DFT results

Calculations on MoPt2-type VPt2 (under biaxial strain of +1% in the (001) plane) with LAK yield a density of states within about 0.2 eV of the Fermi level of 0.658 states/eV per atom and a mean Fermi velocity of 4.850 10⁵ m/s.
With r2SCAN, we obtain for Ti2PtIrCu2Al2 (P-4m2, no. 115) a volume of 14.1 Å³/atom.
With LAK, we obtain for HgTe (F-43m) (-2.4% biaxial strain in the (001) plane) an energy relative to the unstrained cell of 4.710 meV/atom and a mean in-plane stress, positive in tension of -0.899 GPa.
Calculations on BaSr2Cd (I4/mmm, no. 139) with r2SCAN+SOC yield a volume of 46.8 Å³/atom.
With PET-OMat-S (machine-learned potential), we obtain for BaRu2C2 (I4/mmm) (on the lattice of BaFe2C2) a lowest optical phonon at the zone centre (negative if imaginary) of 93.80 cm⁻¹.
Calculations on CuNb3O8 (C2/c, no. 15) with r2SCAN yield a hole mass (harmonic mean over directions) of 2.632 m_e.
Calculations on AlB3As4 (R3m) (at 20 GPa) with PET-MAD-S 1.6 (machine-learned potential) yield a lowest optical phonon at the zone centre (negative if imaginary) of 55.54 cm⁻¹.
Calculations on Hf2W3Mn (R-3m, no. 166) (same cell size and shape as Hf2Cr3Mn) with HSE06 yield a density of states within about 0.2 eV of the Fermi level of 0.385 states/eV per atom.
With GFN1-xTB (tight binding), we obtain for GeBi4Te7 (P-3m1, no. 164) (under biaxial strain of -1% in the (0001) plane) (remark: without LO-TO splitting) a highest zone-center phonon of 197 cm-1.
Calculations on BePb2SnTe4 (P2/m, no. 10) with r2SCAN yield a density of states within about 0.2 eV of the Fermi level of 0.061 states/eV per atom.
Calculations on ScInSe3 (P2_1/m, no. 11) with PBEsol (remark: doubtful) yield a mean electronic relative permittivity of 8.272 and a long-wavelength refractive index (mean over directions) of 2.876.
Calculations on CaGaH5 (P2_1, no. 4) (under biaxial strain of +2% in the (001) plane) with r2SCAN+D3(BJ) yield a theoretical smallest direct gap of 3.447 eV.
With r2SCAN, we obtain for Rb2AlF6 (P-3m1, no. 164) a volume of 15.3 Å³/atom.
In the lab, LiNO2 (phase not stated) shows a formation enthalpy of -89 kcal/mol (298 K). Calculations on LiNO2 (Imm2) with MACE-MPA-0 (machine-learned potential) yield a formation energy of -1.05 eV/atom.
Calculations on Ce2O2S (P-3m1, no. 164) (same cell size and shape as Sm2O2S) with PBEsol yield a density of states within about 0.2 eV of the Fermi level of 1.979 states/eV per atom, a spin polarisation near the Fermi level of 72.27 % and a largest spin moment on one atom of 0.705 μB.
With HSE06, we obtain for In5AlP6 (Pmm2) (on the lattice of In5AlAs6) a theoretical band gap of 1.07 eV.